First-principles data

Q: What does r2SCAN+rVV10 give for melt-quenched amorphous ZrO$_2$–SiO$_2$–TeO$_2$ (21 mol% ZrO$_2$, 10 mol% SiO$_2$, 69 mol% TeO$_2$) (remark: a learned potential made the glass)?
A: The mass per unit volume is 5.07 g/cm3.

Task: estimate the r2SCAN+rVV10 result for melt-quenched amorphous SiO$_2$–ZrO$_2$–MgO–P$_2$O$_5$ (58.2 mol% SiO$_2$, 19 mol% ZrO$_2$, 16.9 mol% MgO, 5.8 mol% P$_2$O$_5$) (remark: a learned potential made the glass).
Answer: density (d) 2.953 g/cm3, elastic modulus (E) 80.100 GPa, average cation coordination number 4.457, average bond distance 1.794 Å and formation energy per atom (E$_{form}$) -2.998 eV atom⁻¹

Q: What does r2SCAN meta-GGA give for a-Ni$_{48}$Zr$_{27}$P$_{25}$ (at.%) (remark: a learned potential made the glass)?
A: The mass per unit volume is 7.15 g/cm3.

Task: estimate the r2SCAN+rVV10 result for melt-quenched amorphous In$_2$O$_3$–ZnO–SiO$_2$ (40.8 mol% In$_2$O$_3$, 35.2 mol% ZnO, 23.9 mol% SiO$_2$) (remark: a learned potential made the glass).
Answer: density (d) 5.870 g/cm3, elastic modulus (E) 96.619 GPa, average cation coordination number 4.992, average bond distance 2.046 Å and formation energy per atom (E$_{form}$) -1.987 eV atom⁻¹

Q: What does r2SCAN+rVV10 give for melt-quenched amorphous Si$_{0.78}$Al$_{0.22}$O$_{0.67}$N$_{0.82}$ (remark: a learned potential made the glass)?
A: The mass per unit volume is 2.88 g/cm3.

Q: What does r2SCAN+rVV10 give for melt-quenched amorphous Al$_2$O$_3$–GeO$_2$ (57.5 mol% Al$_2$O$_3$, 42.5 mol% GeO$_2$) (remark: a learned potential made the glass)?
A: The mass per unit volume is 3.67 g/cm3.

Task: estimate the r2SCAN meta-GGA result for amorphous Co61B20P19 (remark: a learned potential made the glass).
Answer: mass per unit volume 7.46 g/cm3

Q: What does r2SCAN+rVV10 give for melt-quenched amorphous Al$_2$O$_3$–SiO$_2$–HfO$_2$–MgO (19.8 mol% Al$_2$O$_3$, 37.1 mol% SiO$_2$, 28.7 mol% HfO$_2$, 14.4 mol% MgO) (remark: a learned potential made the glass)?
A: The mass per unit volume is 4.62 g/cm3.

Task: estimate the r2SCAN meta-GGA result for a-Ni$_{55}$Ta$_{17}$W$_5$P$_{23}$ (at.%) (remark: a learned potential made the glass).
Answer: mass per unit volume 10.6 g/cm3

Q: What does r2SCAN+rVV10 give for melt-quenched amorphous La$_{0.29}$Hf$_{0.26}$Al$_{0.24}$Zr$_{0.21}$O$_{1.58}$N$_{0.1}$ (remark: a learned potential made the glass)?
A: The mass per unit volume is 6.35 g/cm3.

Task: estimate the r2SCAN+rVV10 result for melt-quenched amorphous Ge$_{34}$Te$_{42}$Se$_{24}$ (at.%) (remark: a learned potential made the glass).
Answer: density (d) 5.027 g/cm3, elastic modulus (E) 20.545 GPa, CN_avg 2.700, average bond distance 2.559 Å and formation energy per atom (E$_{form}$) -0.036 eV atom⁻¹

Q: What does r2SCAN+rVV10 give for melt-quenched amorphous Si$_{0.64}$Al$_{0.36}$O$_{0.64}$N$_{0.79}$ (remark: a learned potential made the glass)?
A: The mass per unit volume is 2.97 g/cm3.